Calculated properties

## methylated amorphous SiO2 (a model of SiOCH), with 2.8 Si-CH3 and 1.4 OH per nm², H2 adsorbed on a full inhibitor layer of butylphosphonic acid (bound by BuPO3H2 + OH* → PC4H10O3* + H2O; 0.7 per nm²), 1.45 nm² cell, gas at 10 Pa
transition-state theory on ωB97M-V//r2SCAN+rVV10 results
remark: r2SCAN+rVV10 missed its lab check on layers' densities and losses; one patch of a glass that a learned potential made; the slab may have a lower form
log10 θ_eq of the intact molecule at 250 °C, neglecting reactions: -7.9

## clean (110) facet of Mo, bis(acetylacetonato)dioxomolybdenum adsorbed on a full inhibitor layer of bis(dimethylamino)dimethylsilane (bound by SiMe2(NMe2)2 → SiC6H17N2* + ½ H2; 2.0 per nm²), 1.54 nm² supercell, gas pressure 10 Pa
transition-state theory on rev-vdW-DF2//r2SCAN+rVV10 results
remark: not checked against measurements; it binds more strongly between the inhibitors; the adsorbed precursor is ionized, so this holds only at about one per cell; with estimated vibrations
log10 θ_eq of the intact molecule at 250 °C, neglecting reactions: -5.5

## clean (0001) facet of Ru, tricarbonyl(trimethylenemethane)ruthenium adsorbed on a full inhibitor layer of N,N-dimethylaniline (bound by PhNMe2 → C8H10N* + ½ H2; 1.9 per nm²), less one molecule per cell,, 1.57 nm² supercell, gas pressure 10 Pa
transition-state theory on rev-vdW-DF2//r2SCAN+rVV10 results
remark: not checked against measurements; with estimated vibrations
log10 θ_eq of the intact molecule at 250 °C, neglecting reactions: -6.8

## amorphous Si3N4 film surface with NH2 and NH site densities of 4.3 and 4.3 nm⁻², respectively, tris(cyclopentadienyl)lanthanum adsorbed, 1.16 nm² supercell, gas pressure 10 Pa
transition-state theory on optB88-vdW//r2SCAN+rVV10 results
remark: not checked against measurements; one patch of a glass that a learned potential made; the slab has a lower form
log10 θ_eq of the intact molecule at 250 °C, neglecting reactions: 0.0

## clean (110) facet of W, MoCl5 adsorbed on a full inhibitor layer of benzotriazole (bound by benzotriazole → C6H5N3*; 2.0 per nm²), 1.48 nm² supercell, gas pressure 10 Pa
transition-state theory on optB88-vdW//r2SCAN+rVV10 results
remark: not checked against measurements; with estimated vibrations
log10 θ_eq of the intact molecule at 400 °C, neglecting reactions: -0.6

## Ge(100)-(2×1):H with one H per dimer atom, butanethiol adsorbed, 1.28 nm² supercell, gas pressure 10 Pa
transition-state theory on r2SCAN+rVV10 results
remark: not checked against measurements
log10 θ_eq of the intact molecule at 250 °C, neglecting reactions: -9.5

## bare TiN(100), W(CO)6 adsorbed on a full inhibitor layer of butanethiol (bound by BuSH → C4H9S* + ½ H2; 5.6 per nm²), 1.78 nm² cell, gas at 10 Pa
transition-state theory on r2SCAN+rVV10 results
remark: not checked against measurements; its electronic state is in doubt; the reference layer relaxed to a lower form; with estimated vibrations
log10 θ_eq of the intact molecule at 250 °C, neglecting reactions: -10.5

## amorphous HfO2 surface bearing 6.7 OH groups per nm², tetrakis(dimethylamido)hafnium adsorbed on a full inhibitor layer of trimethoxy(propyl)silane (bound by Si(nPr)(OMe)3 + H* → SiC5H13O2* + CH4O; 2.5 per nm²), less one molecule per cell,, 1.19 nm² supercell, gas pressure 10 Pa
transition-state theory on r2SCAN+rVV10 results
remark: not checked against measurements; one patch of a glass that a learned potential made; with estimated vibrations
log10 θ_eq of the intact molecule at 250 °C, neglecting reactions: -7.2

## amorphous Al2O3 surface bearing 7.2 OH groups per nm², bis(cyclopentadienyl)dihydridomolybdenum adsorbed on a full inhibitor layer of bis(dimethylamino)dimethylsilane (bound by SiMe2(NMe2)2 + H* → SiC4H12N* + C2H7N; 1.8 per nm²), 1.11 nm² supercell, gas pressure 10 Pa
transition-state theory on r2SCAN+rVV10 results
remark: not checked against measurements; one patch of a glass that a learned potential made; the slab has a lower form; with estimated vibrations
log10 θ_eq of the intact molecule at 250 °C, neglecting reactions: -8.3

## bare Cu(111), (cyclopentadienyl)tris(dimethylamido)hafnium adsorbed on a full inhibitor layer of acetylacetone (enol) (bound by Hacac → C5H7O2* + ½ H2; 2.7 per nm²), 1.48 nm² cell, gas at 10 Pa
transition-state theory on r2SCAN+rVV10 results
remark: not checked against measurements; the inhibitors move aside, over an unknown barrier; with estimated vibrations
log10 θ_eq of the intact molecule at 250 °C, neglecting reactions: -9.3

## model Ru native oxide: disordered RuO2 overlayer on Ru(0001), 3.8 OH per nm², tricarbonyl(trimethylenemethane)ruthenium adsorbed on a full inhibitor layer of (dimethylamino)trimethylsilane (bound by SiMe3(NMe2) + H* → SiC3H9* + C2H7N; 2.5 per nm²), 1.57 nm² supercell, gas pressure 10 Pa
transition-state theory on optB88-vdW//r2SCAN+rVV10 results
remark: not checked against measurements; its electronic state is in doubt; one patch of a glass that a learned potential made; with estimated vibrations
log10 θ_eq of the intact molecule at 250 °C, neglecting reactions: -8.0

## Si(100)-(2×1):H with one H per dimer atom, (dimethylamino)trimethylsilane adsorbed, 1.18 nm² supercell, gas pressure 10 Pa
transition-state theory on ωB97M-V//r2SCAN+rVV10 results
remark: not checked against measurements
log10 θ_eq of the intact molecule at 250 °C, neglecting reactions: -8.5